Simulation summary

Mo2S3Te (Imm2), +0.8% uniaxial strain along [100] / PBE+D3(BJ) / longest S–X distance (X = first-shell neighbor): 2.422 Å / mean transverse normal strain: -0.145 %
TlScTi2S6 (Pmm2, #25) / PBEsol / formation energy: -1.21 eV/atom
SrGe6N8 (Imm2, #44), fixed SrSi6N8 cell / GLLB-SC / electron band mass: 1.12 m_0
Ba2AlTaO6 (barium aluminum tantalate) (P4/mmm, #123), -2% (001) biaxial strain / MACE-MPA-0 (machine-learned potential) / E_strained − E_unstrained: 9.759 meV atom⁻¹ / average of the two in-plane principal stresses (tension taken as positive): -5.994 GPa
cubic perovskite caesium calcium fluoride (Pm-3m, #221), +1% (001) biaxial strain / PBEsol / E_strained − E_unstrained: 1.198 meV atom⁻¹ / average of the two in-plane principal stresses (tension taken as positive): 1.146 GPa
Ni3Sb (P63/mmc, #194), (0001)-plane biaxial strain: +1.5%, cell clamped out of plane / PBEsol / lowest Γ-point phonon frequency excluding acoustic modes (imaginary reported as negative): 94.06 cm⁻¹
WTiO4 (Cmmm, #65) / PBEsol / unit cell dimension a: 6.628 Å / unit cell dimension b: 6.858 Å / c-axis length: 2.837 Å / mass per unit volume: 7.616 g/cc / average nearest-neighbor distance ⟨dNN⟩: 1.971 Å / minimum distance from Ti to its nearest neighbors: 1.962 Å
NaLaRu2O6 (Amm2, #38) / PBEsol / net magnetization: 0.11 μ_B/atom